Computed values

We ran r²SCAN+rVV10 on CrGeOS (Amm2, no. 38) and found that its zz component of the S electric-field-gradient tensor in its principal axis system is -4.83 ×10²¹ V/m², its asymmetry parameter η of the S EFG tensor is 0.18, its S quadrupolar coupling magnitude is 8.10 MHz and its maximum sulfur nuclear quadrupole resonance (NQR) frequency is 4.07 MHz.
When C5H7CdCl2N3O3 (P-1) is calculated with r²SCAN+rVV10, the zz component of the Cd electric-field-gradient tensor in its principal axis system is -4.78 ×10²¹ V/m² and the asymmetry parameter η of the Cd EFG tensor is 0.39.
When calcium titanium fluoride (CaTiF6) (R-3, no. 148) is calculated with r2SCAN meta-GGA, the zz component of the Ca electric-field-gradient tensor in its principal axis system is -0.127 ×10²¹ V/m², the asymmetry parameter η of the Ca EFG tensor is 0.00, the Ca quadrupolar coupling magnitude is 0.125 MHz, the maximum calcium nuclear quadrupole resonance (NQR) frequency is 0.027 MHz, the zz component of the Ti electric-field-gradient tensor in its principal axis system is -0.099 ×10²¹ V/m² and the asymmetry parameter η of the Ti EFG tensor is 0.00.
We ran r²SCAN+rVV10 on rubidium silver cadmium chloride (RbAg2Cd2Cl7) (I4/mmm, no. 139) and found that its zz component of the Cd electric-field-gradient tensor in its principal axis system is -4.67 ×10²¹ V/m² and its asymmetry parameter η of the Cd EFG tensor is 0.00.